Computed values

We ran SOGGA on Cd substituting for Zn in Co3ZnC in Pm-3m (25% Cd) and found that its DOS near E_F (about ±0.4 eV) is 1.024 states/eV per atom, its spin polarization ratio near the Fermi energy is -27.95 %, its total spin moment per cell is 4.126 Bohr magnetons and its largest local spin magnetic moment μ_spin is 0.373 Bohr magnetons.
When O_i⁰ in ordered Ta7W0.5Mo0.5 in P4/mmm (32-site supercell) is calculated with PBEsol, the DOS near E_F (about ±0.4 eV) is 1.046 states/eV per atom.
We ran HSE06 on Ta_Co⁰ in Ta4CoP in I422 (24-site supercell) and found that its DOS near E_F (about ±0.4 eV) is 0.468 states/eV per atom.
When In_Au in AuCuAl in Ama2 (substituted fraction x = 1/12) is calculated with HSE12s, the DOS near E_F (about ±0.4 eV) is 0.207 states/eV per atom.
We ran r²SCAN+D3(BJ) on H_i⁰ in Ti5Ru4Al in P4/mmm (40-site supercell) and found that its DOS near E_F (about ±0.4 eV) is 0.469 states/eV per atom.
When PdNi2B in Cmcm is calculated with BEEF-vdW, the DOS near E_F (about ±0.4 eV) is 0.733 states/eV per atom.
When v_Zn⁰ (6-fold site) in CaZn2 in P6_3/mmc (36-site supercell) is calculated with PBEsol, the DOS near E_F (about ±0.4 eV) is 0.486 states/eV per atom.
When Co_Mn in Zr2TiMnS6 in R3 (substituted fraction x = 1/4) is calculated with PBEsol, the DOS near E_F (about ±0.4 eV) is 0.487 states/eV per atom, the spin polarization ratio near the Fermi energy is -19.79 %, the total spin moment per cell is 12.43 Bohr magnetons and the largest local spin magnetic moment μ_spin is 3.660 Bohr magnetons.